Calculated properties

Tm2YbCO2 (P-3m1) by DFT-r2SCAN (remark: 4f moments left out; the magnetic order is undecided) -> site magnetic moment (max.) 0.11 μB, saturation magnetization 0.01 T, absolute DOS spin polarization at E_F 80 %, FM stabilisation energy against the most favourable competing order 0.0 meV per magnetic atom
Co₃Zn₅Ga₄ (P4/mmm) by DFT-r2SCAN -> site magnetic moment (max.) 0.56 μB, saturation magnetization 0.00 T, absolute DOS spin polarization at E_F 0.0 %
NaB₂ (P6/mmm) by DFT-PBE -> shear modulus 52 GPa, Young modulus 132 GPa
LaBi(BO3)2 (Pc) by DFT-PBE -> volumetric mass density 6.14 g/cm3, formation energy with respect to competing phases 24 meV per atom, cohesion energy 6.24 eV per atom